Simulation summary

## β-Ga₂O₃, interstitial C, charge +1, spin 1/2, about C1 symmetry, nucleus: O with 1 C at 1.40 Å and 2 Ga at 1.93 to 2.10 Å, 1.4 Å from the atom with the most spin
DD-PBE0 on HSE06 geometries results
remark: this charge is never the stable one; the sign means little, as η is near 1
¹⁷O NQCC: -6.94 MHz

## Ir in No. 225, (111) cleavage through a layer of interstitial O, O at the cleaved surface after relaxation, O areal density 3.91 nm⁻², i.e. 1 per 4 in-plane primitive cells, uncharged cell, interlayer spacing 2.22 Å at the cut
r2SCAN results
partial charge on oxygen from Bader analysis: -0.81 e
shortest O-Ir interatomic distance: 2.044 Å
height of oxygen relative to the outermost substrate atom: 1.26 Å

## amorphous gallium zinc oxide with an atomic Ga:Zn ratio of 5:1, O atom (bonded to 3 Ga; 2.99 Å from the defect) at an O vacancy holding one H (charge -1; as H on metal; the missing O was bonded to 3 Ga; nearest metals Ga at 1.5 Å, Ga at 1.5 Å, Ga at 1.8 Å, Ga at 3.3 Å and Ga at 3.5 Å)
r2SCAN results
remark: not checked against measurements; a learned potential made the glass; metals trap two of the electrons; without the cell's charged background, about 0.2 eV higher per unit of positive charge; with the core hole its sign may differ
O 1s binding energy shift in the initial-state approximation, relative to the O mean in the pristine film: -0.31 eV
initial-state ΔBE(O 1s) vs. the same atom without the defect: -0.30 eV

## GaN(0001), with OH on three in four of the top Ga atoms and H2O on the rest, reaction O-H* + Si2Cl6 → O-Si(SiCl3)Cl2* + HCl (first ligand exchange; SiCl3 = trichlorosilyl), 1.05 nm² cell
transition-state theory on ωB97M-V//r2SCAN+rVV10 results
remark: r2SCAN+rVV10 missed its lab check on barriers; the polar slab has an unscreened field
log10(rate/s⁻¹) per free site from the gas at 1 Torr, 100 °C: -2.3
log10(rate/s⁻¹) per free site from the gas at 1 Torr, 200 °C: -2.0
log10(rate/s⁻¹) per free site from the gas at 1 Torr, 300 °C: -1.7
log10(rate/s⁻¹) per free site from the gas at 1 Torr, 400 °C: -1.5

## (111)-oriented bixbyite In₂O₃ with a bare surface, surface In atom (bonded to 5 O, and to O of the adsorbate; 0.9 Å below the adsorbate-free surface's top heavy atom) beside intact adsorbed acetic acid, surface coverage 0.56 nm⁻²
PBEsol ΔSCF on r2SCAN+rVV10 geometries results
remark: at best metastable, as a reacted form is lower
In 3d5/2 BE shift from the substrate signal: -0.20 eV

## ZrO₂ (polar orthorhombic, No. 29) doped with Mg and Ta on 3.12% and 6.25% of the cation sites respectively, stress-free, one Zr₂₉Ta₂MgO₆₄ SQS, homogeneous ferroelectric reversal, oxygen shifting across the cation planes via the Pbcm phase
r2SCAN+rVV10 results
average displacement of the anions with respect to the cations: 0.703 Å
path-averaged effective charge of an anion: -2.02 e

## bare GaAs(110), surface As atom (bonded to 3 Ga, and to Si of the adsorbate; 0.4 Å below the adsorbate-free surface's top heavy atom) beside reacted SiHCl3 (split into Cl2HSi (on As) and Cl (on Ga)), coverage 0.74 per nm²
r2SCAN ΔSCF on r2SCAN+rVV10 geometries results
remark: its lab check passed, but had no case like this; its calibration, in a metal, may not carry over; other products may be lower
BE(As 3d5/2) relative to E_vac of the surface prior to adsorption (single-line experimental calibration): 46.21 eV

## the aqueous cleavage of the Si-O bond of Si(CH3)(OH)2-OSi(OH)3 (a cluster model of a low-k organosilicate) by OH⁻ with N(CH3)4⁺, 3 further explicit waters, etchant at 1 mol/L, its parts already together, associative path
PBE0-D3(BJ)/SMD//B3LYP-D4 results
remark: this method missed its lab check; the change with temperature is unreliable
log10 k (Eyring, per bond, k in s⁻¹, 80 °C, 1 M preassociated etchant): 1.4

## zircon-type HfSiO₄, Si on the Hf site paired with Si on the Hf site, most stable configuration of each charge state
DD-r2SCAN results
remark: not checked against measurements
charge-state transition level (+1/0) referenced to the VBM: 1.68 eV
rate of change with pressure of E_T − E_V for the (+1/0) level: -128 meV/GPa
pressure dependence of the (+1/0) level depth below E_C, d(E_C − E_T)/dP: 153 meV/GPa

## wurtzite AlN with Ga on 16.7% of the cation sites and Y on 16.7% of the cation sites, stress-free, one quasi-random Al32Ga8Y8N48 cell, lowest unconstrained path found for polarization reversal in 48 formula units
PBEsol results
remark: not checked against measurements
activation barrier for ferroelectric switching: 69.7 meV per formula unit

## pristine (0001) facet of α-phase Al₂O₃, C atom (in C11H10Co2O5; bonded to H, C and 2 Co) of the adsorbed product of the step CCTBA → CO* + C11H10Co2O5* (CCTBA dissociates at its Co-C bond), surface coverage 0.73 nm⁻²
HSE06 ΔSCF on r2SCAN+rVV10 geometries results
remark: its lab check passed, but had no case like this; the product may have lower forms
BE(C 1s) relative to E_vac of the surface prior to adsorption (single-line experimental calibration): 289.07 eV

## the first transition state in the aqueous cleavage of the In-As bond of In(OH)2(H2O)-AsH2 (a cluster model of InAs) by HF, no further explicit waters, etchant at 1 mol/L, a path on which the metal first binds the new group; at this point: 2 H transfers
ωB97M-V/SMD//B3LYP-D4 results
In–As(leaving group) Wiberg bond index: 0.76
net atomic charge of the indium centre from intrinsic atomic orbitals: 1.45 e
IAO charge on the leaving As: 0.16 e

## BN in F-43m, C on N's site next to Si on B's site, in its lowest form at each charge
r2SCAN results
remark: not checked against measurements
trace of the relaxation volume tensor for q = +1, E_F at the VBM: 8.6 Å^3
charge-state +1 relaxation volume, Fermi level pinned to the conduction band edge: 9.1 Å^3
strain derivative of the defect formation energy, dE_f/dε, for biaxial tension in the (001) plane, q = +1, E_F at the VBM: -329 meV/%
lowest slope of formation energy vs. tensile strain among defect orientations, uniaxial stress along [110], charge +1, Fermi level at the valence band maximum: -185 meV/%
strain coefficient of the formation energy (tension positive) for uniaxial loading along [110] with free lateral relaxation, most positive over orientations, charge +1, Fermi level at E_V: -146 meV/%

## S on the Al site at the coincidence interface between RuAl(110) and O-terminated α-quartz SiO₂(0001), 1 solute per 1.26 nm², 10:6 surface unit cell match, twist angle 0°, SiO₂ strain 1.1% and -1%
r2SCAN results
remark: this method missed its lab check; an idealized interface, with no sites tried inside the SiO2; the partner has distorted; may not be fully relaxed; the host has moments that may be an artifact; the interface was relaxed in a higher electronic state; the conductor would break within itself first; the fracture surfaces are metastable; the bare oxygen-rich face may have a lower form
change in ideal work of separation per segregant atom, Rice-Wang thermodynamic model, segregant on the RuAl fracture surface (negative if embrittling): -0.99 eV
ΔW_sep/A, solute on the RuAl fracture surface: -0.13 J/m2

## SiO₂(101) (α-cristobalite, 4.9 single silanols/nm²), band of the O-H stretch of hydrogen-bonded OH bonded to Si (2 modes per cell) at the reacting site before the step Hf-O-H* + InMe3 → Hf-O-InMe2* + CH4 (earlier: HfCl4 binds at O-H and loses Cl as HCl, then H2O replaces the grafted group's Cl with OH, releasing HCl (three times)), simulation cell of 1.6 nm²
r2SCAN+rVV10 results
remark: such values missed their lab check in r2SCAN+rVV10
harmonic vibrational frequency (intensity-weighted average): 3338 cm⁻¹
harmonic wavenumber after deuteration (H → D): 2438 cm⁻¹

## OsSi in Pm-3m, free-standing 1.25 nm thick (110) film, 6 atomic layers
PBEsol on rescaled r2SCAN geometries results
density of states at the Fermi level: 0.391 states/(eV atom)